Calculated properties

Task: estimate the a collision-limit estimate on r²SCAN-D4//PBE0-D3(BJ) result for the gas-phase reaction AlCl2(SMe) → AlCl2 + SMe (remark: not checked against measurements).
Answer: log10 of an upper bound on the high-pressure rate constant in s⁻¹ (200 °C) -20.4, log10 of an upper bound on the high-pressure rate constant in s⁻¹ (300 °C) -13.6 and log10 of an upper bound on the high-pressure rate constant in s⁻¹ (400 °C) -8.9

Q: What does a collision-limit estimate on r²SCAN-D4//PBE0-D3(BJ) give for the gas-phase reaction [MgF2]2 → 2 MgF2 (remark: not checked against measurements)?
A: The log10 of an upper bound on the high-pressure rate constant in s⁻¹ (200 °C) is -11.2, the log10 of an upper bound on the high-pressure rate constant in s⁻¹ (300 °C) is -6.3 and the log10 of an upper bound on the high-pressure rate constant in s⁻¹ (400 °C) is -2.9.

Task: estimate the a collision-limit estimate on r²SCAN-D4//PBE0-D3(BJ) result for the gas-phase reaction CuCl(NCMe) → CuCl + MeCN (NCMe: acetonitrile) (remark: not checked against measurements).
Answer: log10 of an upper bound on the high-pressure rate constant in s⁻¹ (200 °C) -4.8, log10 of an upper bound on the high-pressure rate constant in s⁻¹ (300 °C) -0.9 and log10 of an upper bound on the high-pressure rate constant in s⁻¹ (400 °C) 1.8

Q: What does a collision-limit estimate on ωB97M(2)//PBE0-D3(BJ) give for the gas-phase reaction W(C6H6)(CO)3 → W(CO)3 + C6H6 (remark: not checked against measurements)?
A: The log10 of an upper bound on the high-pressure rate constant in s⁻¹ (200 °C) is -21.1, the log10 of an upper bound on the high-pressure rate constant in s⁻¹ (300 °C) is -14.1 and the log10 of an upper bound on the high-pressure rate constant in s⁻¹ (400 °C) is -9.3.

Task: estimate the a collision-limit estimate on r²SCAN-D4//PBE0-D3(BJ) result for the gas-phase reaction As(OH)3 → As(OH)2 + OH (remark: not checked against measurements).
Answer: log10 of an upper bound on the high-pressure rate constant in s⁻¹ (200 °C) -22.6, log10 of an upper bound on the high-pressure rate constant in s⁻¹ (300 °C) -15.5 and log10 of an upper bound on the high-pressure rate constant in s⁻¹ (400 °C) -10.5

Q: What does a collision-limit estimate on ωB97M(2)//PBE0-D3(BJ) give for the gas-phase reaction ZrF3Cl → ZrF3 + Cl (remark: not checked against measurements)?
A: The log10 of an upper bound on the high-pressure rate constant in s⁻¹ (200 °C) is -37.6, the log10 of an upper bound on the high-pressure rate constant in s⁻¹ (300 °C) is -28.2 and the log10 of an upper bound on the high-pressure rate constant in s⁻¹ (400 °C) is -21.6.

Q: What does a collision-limit estimate on r²SCAN-D4//PBE0-D3(BJ) give for the gas-phase reaction Ag(NEtMe) → Ag + NEtMe (remark: not checked against measurements)?
A: The log10 of an upper bound on the high-pressure rate constant in s⁻¹ (200 °C) is 3.6, the log10 of an upper bound on the high-pressure rate constant in s⁻¹ (300 °C) is 5.8 and the log10 of an upper bound on the high-pressure rate constant in s⁻¹ (400 °C) is 7.3.

Task: estimate the a collision-limit estimate on ωB97M-V//PBE0-D3(BJ) result for the gas-phase reaction SiMe3(NHEt) → SiMe3 + NHEt (remark: not checked against measurements).
Answer: log10 of an upper bound on the high-pressure rate constant in s⁻¹ (200 °C) -28.4, log10 of an upper bound on the high-pressure rate constant in s⁻¹ (300 °C) -20.1 and log10 of an upper bound on the high-pressure rate constant in s⁻¹ (400 °C) -14.3

Q: What does a collision-limit estimate on ωB97M(2)//PBE0-D3(BJ) give for the gas-phase reaction InMe2(SiH3) → InMe2 + SiH3 (remark: not checked against measurements)?
A: The log10 of an upper bound on the high-pressure rate constant in s⁻¹ (200 °C) is -11.7, the log10 of an upper bound on the high-pressure rate constant in s⁻¹ (300 °C) is -6.6 and the log10 of an upper bound on the high-pressure rate constant in s⁻¹ (400 °C) is -3.1.

Task: estimate the a collision-limit estimate on PBE0-D3(BJ) result for the gas-phase reaction Co(allyl)(CO)3 → Co(CO)3 + allyl (remark: not checked against measurements).
Answer: log10 of an upper bound on the high-pressure rate constant in s⁻¹ (200 °C) -2.6, log10 of an upper bound on the high-pressure rate constant in s⁻¹ (300 °C) 1.4 and log10 of an upper bound on the high-pressure rate constant in s⁻¹ (400 °C) 4.1

Q: What does a collision-limit estimate on ωB97M(2)//PBE0-D3(BJ) give for the gas-phase reaction BH3(PMe3) → BH3 + PMe3 (remark: not checked against measurements)?
A: The log10 of an upper bound on the high-pressure rate constant in s⁻¹ (200 °C) is -0.3, the log10 of an upper bound on the high-pressure rate constant in s⁻¹ (300 °C) is 2.7 and the log10 of an upper bound on the high-pressure rate constant in s⁻¹ (400 °C) is 4.9.

Q: What does a collision-limit estimate on CCSD(T)//PBE0-D3(BJ) give for the gas-phase reaction BCl2(OMe) → BCl(OMe) + Cl (remark: not checked against measurements)?
A: The log10 of an upper bound on the high-pressure rate constant in s⁻¹ (200 °C) is -37.6, the log10 of an upper bound on the high-pressure rate constant in s⁻¹ (300 °C) is -28.0 and the log10 of an upper bound on the high-pressure rate constant in s⁻¹ (400 °C) is -21.3.

Q: What does a collision-limit estimate on r²SCAN-D4//PBE0-D3(BJ) give for the gas-phase reaction NiCl2(py) → NiCl2 + pyridine (py: pyridine) (remark: not checked against measurements)?
A: The log10 of an upper bound on the high-pressure rate constant in s⁻¹ (200 °C) is 2.6, the log10 of an upper bound on the high-pressure rate constant in s⁻¹ (300 °C) is 5.2 and the log10 of an upper bound on the high-pressure rate constant in s⁻¹ (400 °C) is 7.0.

Q: What does a collision-limit estimate on CCSD(T)//PBE0-D3(BJ) give for the gas-phase reaction Si(NMe2)3(OiPr) → Si(NMe2)2(OiPr) + NMe2 (remark: not checked against measurements)?
A: The log10 of an upper bound on the high-pressure rate constant in s⁻¹ (200 °C) is -25.9, the log10 of an upper bound on the high-pressure rate constant in s⁻¹ (300 °C) is -17.8 and the log10 of an upper bound on the high-pressure rate constant in s⁻¹ (400 °C) is -12.1.

Task: estimate the a collision-limit estimate on ωB97M(2)//PBE0-D3(BJ) result for the gas-phase reaction SbMe2(iPr) → SbMe2 + iPr (remark: not checked against measurements).
Answer: log10 of an upper bound on the high-pressure rate constant in s⁻¹ (200 °C) -5.8, log10 of an upper bound on the high-pressure rate constant in s⁻¹ (300 °C) -1.3 and log10 of an upper bound on the high-pressure rate constant in s⁻¹ (400 °C) 1.8

Task: estimate the a collision-limit estimate on PBE0-D3(BJ) result for the gas-phase reaction SnMe3(Me-amd) → SnMe3 + Me-amd (Me-amd: N,N'-dimethylacetamidinato) (remark: not checked against measurements).
Answer: log10 of an upper bound on the high-pressure rate constant in s⁻¹ (200 °C) -12.4, log10 of an upper bound on the high-pressure rate constant in s⁻¹ (300 °C) -6.8 and log10 of an upper bound on the high-pressure rate constant in s⁻¹ (400 °C) -2.9

Q: What does a collision-limit estimate on ωB97M(2)//PBE0-D3(BJ) give for the gas-phase reaction HfCp2F2 → HfCp2F + F (remark: not checked against measurements)?
A: The log10 of an upper bound on the high-pressure rate constant in s⁻¹ (200 °C) is -49.0, the log10 of an upper bound on the high-pressure rate constant in s⁻¹ (300 °C) is -37.4 and the log10 of an upper bound on the high-pressure rate constant in s⁻¹ (400 °C) is -29.3.

Task: estimate the a collision-limit estimate on PBE0-D3(BJ) result for the gas-phase reaction AlBr3(NH3) → AlBr3 + NH3 (remark: not checked against measurements).
Answer: log10 of an upper bound on the high-pressure rate constant in s⁻¹ (200 °C) 0.5, log10 of an upper bound on the high-pressure rate constant in s⁻¹ (300 °C) 3.4 and log10 of an upper bound on the high-pressure rate constant in s⁻¹ (400 °C) 5.5

Task: estimate the a collision-limit estimate on r²SCAN-D4//PBE0-D3(BJ) result for the gas-phase reaction AlMe2(GeH3) → AlMe2 + GeH3 (remark: not checked against measurements).
Answer: log10 of an upper bound on the high-pressure rate constant in s⁻¹ (200 °C) -13.5, log10 of an upper bound on the high-pressure rate constant in s⁻¹ (300 °C) -8.2 and log10 of an upper bound on the high-pressure rate constant in s⁻¹ (400 °C) -4.5

Q: What does a collision-limit estimate on CCSD(T)//PBE0-D3(BJ) give for the gas-phase reaction [Ge(OMe)2]2 → 2 Ge(OMe)2 (remark: not checked against measurements)?
A: The log10 of an upper bound on the high-pressure rate constant in s⁻¹ (200 °C) is 8.0, the log10 of an upper bound on the high-pressure rate constant in s⁻¹ (300 °C) is 10.0 and the log10 of an upper bound on the high-pressure rate constant in s⁻¹ (400 °C) is 11.4.

Q: What does a collision-limit estimate on CCSD(T)//PBE0-D3(BJ) give for the gas-phase reaction TeMeCl → TeCl + Me (remark: not checked against measurements; spin-orbit coupling is treated only roughly)?
A: The log10 of an upper bound on the high-pressure rate constant in s⁻¹ (200 °C) is -7.3, the log10 of an upper bound on the high-pressure rate constant in s⁻¹ (300 °C) is -3.1 and the log10 of an upper bound on the high-pressure rate constant in s⁻¹ (400 °C) is -0.1.

Task: estimate the a collision-limit estimate on PBE0-D3(BJ) result for the gas-phase reaction GaCl2(hmds) → GaCl2 + hmds (hmds: bis(trimethylsilyl)amido) (remark: not checked against measurements).
Answer: log10 of an upper bound on the high-pressure rate constant in s⁻¹ (200 °C) -20.2, log10 of an upper bound on the high-pressure rate constant in s⁻¹ (300 °C) -13.0 and log10 of an upper bound on the high-pressure rate constant in s⁻¹ (400 °C) -8.0

Q: What does a collision-limit estimate on ωB97M(2)//PBE0-D3(BJ) give for the gas-phase reaction Ta(iPr)F4 → TaF4 + iPr (remark: not checked against measurements)?
A: The log10 of an upper bound on the high-pressure rate constant in s⁻¹ (200 °C) is -10.5, the log10 of an upper bound on the high-pressure rate constant in s⁻¹ (300 °C) is -5.3 and the log10 of an upper bound on the high-pressure rate constant in s⁻¹ (400 °C) is -1.7.

Task: estimate the a collision-limit estimate on r²SCAN-D4//PBE0-D3(BJ) result for the gas-phase reaction La(tBu)3 → La(tBu)2 + tBu (remark: not checked against measurements).
Answer: log10 of an upper bound on the high-pressure rate constant in s⁻¹ (200 °C) -2.8, log10 of an upper bound on the high-pressure rate constant in s⁻¹ (300 °C) 1.2 and log10 of an upper bound on the high-pressure rate constant in s⁻¹ (400 °C) 4.0